First-principles data

With r2SCAN+rVV10, we obtain for a surface Cu atom (bonded to 9 Cu, and to Cl of the adsorbate; 0.1 Å above the adsorbate-free surface's top heavy atom; one of 6 alike) beside reacted InCl3 (split into ClIn (on Cu) and 2 × Cl (on Cu)) on clean Cu(111) surface (adsorbate coverage of 1.14 per nm²) (remark: other products may be lower) a shortest bond length Cu-Cu of 2.47 Å, a longest bond length Cu-Cu of 2.60 Å and a bond length Cu-Cl (to the adsorbate) of 2.35 Å.